Computed values

formula & space group & system & theory & energy cost of swapping two nearby atoms [eV] \\
\hline
MgZn7O8 & P3m1, No. 156 & single Mg ↔ Zn site swap, charge: 0 & DFT (r2SCAN) & 0.01 \\
CdZnSi2As4 & I-4 & Cd and Zn on each other's sites, charge: 0 & DFT (r2SCAN) & -0.05 \\
Cu7Al & Fm-3m, No. 225 & single Al ↔ Cu site swap, charge: 0 & DFT (r2SCAN) & 0.01 \\
C16H12Ag2N8 & P-1, No. 2 & single C ↔ N site swap, charge: 0 & r2SCAN+rVV10 & 0.93 \\